A neutral lithium interstitial defect (Li(i)) in ordered Sn0.5Ge0.1Si0.4 (Cm, #8) (30-atom cell, from the pure elements) was studied in DFT (r2SCAN) (remark: doubtful: it includes the strain energy of another functional's geometry), where its formation energy equals 0.06 eV.
Within DFT (PBE), a neutral vacancy on the molybdenum sublattice (VMo) in C2MoTi (R-3m, #166) (28-atom cell, from the pure elements) is found to have a formation energy of 4.06 eV.
A neutral lithium interstitial defect (Li(i)) in GeO4Ti (Cmmm, #65) (24-atom cell, from the pure elements) was studied in MACE-MPA-0 (machine-learned potential), where its formation energy equals -1.38 eV.
A neutral Cd vacancy (site 3 of 8) in Cd8Se7Te (P1) (32-atom cell, from the pure elements) was studied in DFT (PBEsol) (remark: doubtful: it includes the strain energy of another functional's geometry), where its formation energy equals 3.37 eV.
Within DFT (PBEsol), neutral rhodium on the copper site (RhCu) (site 1 of 2) in Cu6PtRh (P-6m2, #187) (24-atom cell, from the pure elements) is found to have a formation energy of 0.46 eV.
A neutral fluorine interstitial defect (F(i)) in Ca3Se4Sn (Pmmm, #47) (32-atom cell, from the pure elements) was studied in DFT (PBEsol), where its formation energy equals -2.98 eV.
A neutral B vacancy (next to 1 N) in B2NP (R3m) (28-atom cell, from the pure elements) was studied in DFT (PBE), where its formation energy equals 1.02 eV.
Within DFT (PBEsol), a neutral P vacancy in Al4PAs2Sb (Pmm2) (32-atom cell, from the pure elements) is found to have a formation energy of 3.87 eV.
A neutral B vacancy in InBPSb (R3m) (28-atom cell, from the pure elements) was studied in DFT (PBE), where its formation energy equals 0.52 eV.
Neutral gallium on the aluminum site (GaAl) in AlGa5N3P3 (P3m1, #156) (48-atom cell, from the pure elements) was studied in r2SCAN+D3(BJ) (remark: doubtful: it includes the strain energy of another functional's geometry), where its formation energy equals 1.58 eV.
Within PET-MAD-S 1.6 (machine-learned potential), a neutral H interstitial in HfZrO4 (Pc) (24-atom cell, from the pure elements) is found to have a formation energy of 1.27 eV.
A neutral vacancy on the oxygen sublattice (VO) in HgO3Ta (Pm-3m, #221) (40-atom cell, from the pure elements) was studied in vdW-DF2 (remark: doubtful: it includes the strain energy of another functional's geometry), where its formation energy equals 4.38 eV.
Within SevenNet-0 (machine-learned potential), a neutral vacancy on the carbon sublattice (VC) in C2FSc3 (P-3m1, #164) (24-atom cell, from the pure elements) is found to have a formation energy of 1.66 eV.
Neutral sulfur on the tungsten site (SW) in NbS2Se2W (P3m1, #156) (24-atom cell, from the pure elements) was studied in vdW-DF-cx (remark: doubtful: it includes the strain energy of another functional's geometry), where its formation energy equals 5.13 eV.
Within PET-OMAD-S (machine-learned potential), a neutral vacancy on the tellurium sublattice (VTe) (site 6 of 7) in BiGeSb3Te7 (P3m1, #156) (36-atom cell, from the pure elements) (remark: doubtful: it includes the strain energy of another functional's geometry) is found to have a formation energy of 1.71 eV.
Within DFT (r2SCAN), a neutral vacancy on the copper sublattice (VCu) in a sheet of AsBrCdCu (36-atom cell, from the pure elements) (remark: doubtful: it includes the strain energy of another functional's geometry) is found to have a formation energy of 0.40 eV.